Within r2SCAN+rVV10, triclinic C$_{14}$H$_{12}$N$_2$O in P-1 is found to have an effective mass m$_n$* for electrons 6° away from the a axis of 3.2 m_e, an electron effective mass m$_e$* at 11° from c of 7.3 m_e and a conduction-band effective mass 12° off the ac-plane normal of 24 m_e.

Within DFT-r2SCAN, orthorhombic Ru$_2$ScSiC in Cmcm is found to have a number of 3d electrons per scandium atom in filled states of 1.7, a centroid of the occupied Sc 3d PDOS (E$_F$ = 0) of -2.50 eV, a number of 4d electrons per ruthenium atom in filled states of 7.3, a centroid of the occupied Ru 4d PDOS (E$_F$ = 0) of -3.19 eV, a number of 3p electrons per silicon atom in filled states of 2.8 and a centroid of the occupied Si 3p PDOS (E$_F$ = 0) of -3.95 eV.

MnThBr in P-3m1 was studied in r2SCAN+rVV10, where its mean atomic volume equals 27.6 A^3/atom.

orthorhombic AlGaZnHf in Pmmm was studied in DFT-r2SCAN, where its 400–700 nm absorption cross section per volume of a sphere in water in the small-particle limit equals 9.6 μm²/μm³ and its 700–1350 nm absorption cross section per volume of a sphere in water in the small-particle limit equals 7.2 μm²/μm³.

Within r2SCAN+U+rVV10, trigonal MoNa$_3$Cl$_6$ in P-31c is found to have an E above hull of 0.0 meV/atom and a ρ$_{calc}$ of 2.57 g cm⁻³.

Within r2SCAN+rVV10 shifted to the HSE06 gap, monoclinic NpPb$_3$Li$_2$Se$_6$ in C2/m is found to have a calculated absorption onset energy minus bandgap of 0.26 eV, an optical absorption edge at 10 μm⁻¹ (direct transitions only) of 2.72 eV, a direct optical absorption coefficient α at λ = 589 nm of 7.6 per μm and a photovoltaic efficiency limit of a 0.5 μm film from direct optical transitions of 23.6 %.

tetragonal Pd$_4$Nb$_5$As$_4$ in I4/m was studied in DFT-r2SCAN, where its DOS at the Fermi level equals 0.41 per eV per atom.

Within DFT-r2SCAN, tetragonal Al$_2$Pd$_5$Ca$_3$ in P4/mbm is found to have a Pd–Al nearest-neighbor distance of 2.48 Å, a Ca–Al nearest-neighbor distance of 2.99 Å and a Ca–Pd nearest-neighbor distance of 3.02 Å.

Within DFT-r2SCAN, orthorhombic Zn$_2$Pr in Imma is found to have a L* (CIELAB colour) of 78, an a* (CIELAB colour) of 3, a CIELAB b* of 6 and a colour coordinate C* (CIELAB) of 7.

Within DFT-r2SCAN, the 155Gd Mössbauer spectrum of hexagonal SnAuGd in P6$_3$mc is found to have a Gd Mössbauer isomer shift with respect to a source in SmPd$_3$ of 0.52 mm/s, a nuclear quadrupole coupling constant of gadolinium of 0.08 mm/s, a V$_{zz}$ at the Gd nucleus of 0.171 ×10²¹ V/m² and a quadrupole asymmetry parameter for gadolinium of 0.18.

Within r2SCAN+rVV10, monoclinic TiHf$_2$Se$_6$ in C2/m is found to have an average electron effective mass of 0.59 m_e.

orthorhombic LaSeO$_3$Cl in Pnma was studied in DFT-r2SCAN, where its avg. Bader charge (La) equals 2.26 e, its avg. Bader charge (Se) equals 2.11 e, its avg. Bader charge (Cl) equals -0.76 e and its avg. Bader charge (O) equals -1.20 e.

Within DFT-r2SCAN, Sc3Ag2Zn in P4/mmm is found to have a 400–700 nm absorption cross section per volume of a sphere in water in the small-particle limit of 25 μm²/μm³ and a 700–1350 nm absorption cross section per volume of a sphere in water in the small-particle limit of 9.2 μm²/μm³.

Within r2SCAN+U, monoclinic IrNiCa$_2$O$_6$ in C2/m is found to have an elastic modulus c$_{11}$ of 247 GPa, an elastic modulus c$_{12}$ of 94.2 GPa, an elastic modulus c$_{13}$ of 131 GPa, an elastic modulus c$_{22}$ of 243 GPa, an elastic modulus c$_{23}$ of 109 GPa and an elastic modulus c$_{33}$ of 255 GPa.

Within DFT-r2SCAN, tetragonal ZnRu$_5$Ta$_4$ in P4/mmm is found to have a plasma frequency of 3.75 eV, an rms band velocity at the Fermi level of 3.64 ×10⁵ m/s, a ρ$_{0λ}$ product of 14.5 ×10⁻¹⁶ Ω m², a min. plasma freq. of 0.98 eV, a maximum plasma frequency of 4.54 eV and a product of resistivity and electron mean free path along the most favourable axis of 9.99 ×10⁻¹⁶ Ω m².

monoclinic RaCm$_2$Si$_2$S$_8$ in Cc was studied in r2SCAN+rVV10, where its formation enthalpy equals -1.66 eV atom⁻¹.